Within r2SCAN+rVV10//rev-vdW-DF2, CH$_{3}$C(CH)O* dissociation to CH$_{3}$C(C)O* + H* at the (111) surface of platinum (remark: the same calculation in rev-vdW-DF2 missed its lab check) is found to have a forward barrier E$_{a}$,fwd, referenced to the adsorbed reactant of 0.76 eV.
an intermediate of the gas-phase ligand exchange MoO2I2 + TiCl4 → MoO2ClI + TiCl3I (singlet, with both the old and the new bonds) was studied in ωB97X-D3(BJ), where its Ti–I distance (bond formed in the reaction) equals 2.73 Å and its Ti-I Mayer bond order (bond formed by the reaction) equals 0.74.
a layer of adsorbed dimethylacetamidinate ligands on the Al-terminated (10$\bar{1}$1) facet of Ni$_{2}$Al$_{3}$ (1.93 nm² cell, Me-amd: N,N'-dimethylacetamidinate) was studied in rev-vdW-DF2 (remark: not checked against measurements), where its average formation energy per adsorbate at a coverage of 3.6 nm⁻², relative to gas-phase CH$_{4}$, NH$_{3}$ and H$_{2}$ equals 2.41 eV.
A C atom (in C10H10Co2O4; bonded to O and 2 Co, and to Ir of the surface) of reacted dicobalt hexacarbonyl tert-butylacetylene (split into C10H10Co2O4 (on Ir), CO (on Ir and O) and CO2 (with O from the slab, with no bond to the surface)) on Ir(111)-(2×2) with 0.25 ML of O in fcc sites (surface concentration Γ = 0.98 nm⁻²) was studied in r2SCAN ΔSCF on r2SCAN+rVV10 geometries (remark: not checked against measurements; other products may be lower), where its core-level C 1s binding-energy shift (relative to C bonded to O and Co in gaseous CCTBA, a mean over 6 such atoms, after adding the adsorbate-free surface's work function) equals -2.11 eV, its initial-state part of the C 1s shift (relative to C bonded to O and Co in gaseous CCTBA, a mean over 6 such atoms, after adding the adsorbate-free surface's work function) equals 0.71 eV and its final-state (screening) part of the C 1s shift (relative to C bonded to O and Co in gaseous CCTBA, a mean over 6 such atoms, after adding the adsorbate-free surface's work function) equals -2.82 eV.
O_i near the a-ZrO$_{2}$/a-SiO$_{2}$ interface (on the a-ZrO$_{2}$ side, 0.8 Å from interface 1, bonds: 2 O at charge +2, 3 Zr at charge -2, Fermi level at the valence band maximum of a-ZrO$_{2}$, chemical potential from O$_{2}$ molecules) was studied in HSE06 hybrid DFT (remark: one site in one model; its depth differs with its charge; not checked against measurements), where its formation energy, charge state +1 equals -0.05 eV.
a Ge adatom on Mo(100) was studied in r2SCAN+rVV10 (remark: this method missed its lab check on barriers; the slab's magnetism may be an artefact), where its adatom migration barrier for hopping in the most favourable direction equals 1.675 eV and its activation energy for adatom exchange with a surface atom equals 1.960 eV.
Within collision-limit rate theory on ωB97M-V//ωB97X-D3(BJ), the gas-phase ligand exchange Sn(CH3)Cl + Al(CH3)3 → Sn(CH3)2 + Al(CH3)2Cl (remark: not checked against measurements; no saddle was found, and the real rate may be far lower) is found to have a log10 of an upper limit on the rate constant (cm³ molecule⁻¹ s⁻¹) at 100 °C in the high-pressure limit of -9.5, a log10 of an upper limit on the rate constant (cm³ molecule⁻¹ s⁻¹) at 200 °C in the high-pressure limit of -9.5, a log10 of an upper limit on the rate constant (cm³ molecule⁻¹ s⁻¹) at 300 °C in the high-pressure limit of -9.5 and a log10 of an upper limit on the rate constant (cm³ molecule⁻¹ s⁻¹) at 400 °C in the high-pressure limit of -9.5.
Within r2SCAN with HSE06 band edges, C at an interstitial site in monoclinic Al$_{7}$BN$_{8}$ in No. 8 (chemically ordered alloy) (remark: a lower state may be missing) is found to have a ZPL (e⁻ capture at q = +2) of 2.64 eV, a lattice relaxation energy for electron capture by the +2 charge state of 0.95 eV, a ⟨ħω⟩ (e⁻ capture, initial q = +2) of 132 meV, a lower bound on the Huang–Rhys factor S for electron capture in charge state +2 of 7.2, a classical barrier for nonradiative electron capture in the +2 charge state of 0.75 eV and a 300 K emission peak width (FWHM) for capture of a CBM electron by the +2 charge state of 0.84 eV.
Within PBEsol ΔSCF on HSE06 geometries, an O atom (bonded to 1 Si at 1.64 Å and 2 Hf at 2.30 to 2.31 Å; 3.3 Å from the defect's centre; 0.9 Å into the amorphous HfO2 from the interface) at interstitial H (charge +1; 0.9 Å into the amorphous SiO2 from the interface) in a stack of amorphous SiO$_{2}$ capped with amorphous HfO$_{2}$ (remark: atoms' shifts narrowly missed their lab check; one small model of the interface) is found to have a ΔBE(O 1s) vs. the interior mean of defect-free amorphous HfO$_{2}$ of 0.92 eV, a ΔE$_{init}$(O 1s) relative to the mean binding energy inside defect-free a-HfO$_{2}$ of 0.44 eV and a final-state shift ΔE$_{FS}$(O 1s) vs. the mean line inside a-HfO$_{2}$ without the defect of 0.48 eV.
Within r2SCAN meta-GGA, a Cl dopant on a C site in 4H-SiC in No. 186 (polytype 4H, defect charge +1, C position with 4-fold Si coordination at 1.88-1.90 Å) (remark: the ground state's spin is unsure) is found to have a Si Bader charge (one atom, 2.2 Å from the defect center) of 2.71 e, an average Bader charge of 2 Si atoms 2.3 Å from the defect center of 2.70 e, a Si Bader charge (one atom, 2.6 Å from the defect center) of 1.96 e, an average Bader charge of 4 C atoms 3.1 Å from the defect center (lower-valued of 2 types at that distance) of -2.78 e and a mean net Bader charge of 8 carbon atoms located 3.1 Å from the center of the defect (algebraically higher of 2 site types there) of -2.73 e.
Within DFT (PBEsol), a foreign Mn atom on the (110) crystal face of cubic W in No. 229 (surface: vicinal (5 4 $\bar{1}$), unreconstructed, step direction: [1$\bar{1}$1], terrace width: 11.6 Å, line density: 1 Mn per 8.2 Å of step, site: step foot, top layer, substituting W) is found to have a height relative to the unrelaxed step edge of -2.28 Å, a signed horizontal distance from the ideal, unrelaxed step edge (downhill positive) of 1.28 Å and a nearest Mn–W separation of 2.61 Å.
Within harmonic transition-state theory on r2SCAN+rVV10//rev-vdW-DF2, the reaction ZrCp2Cl2* + AlI3* → ZrCp2Cl* + AlClI3* on Al-terminated D023-ZrAl3(110) (remark: the same calculation in rev-vdW-DF2 missed its lab check on barriers; only an estimate, as no saddle converged; further bonds break past the saddle) is found to have a log10 k$_{b}$ (s⁻¹ per site, unit coverages) at 300 °C of 13.1.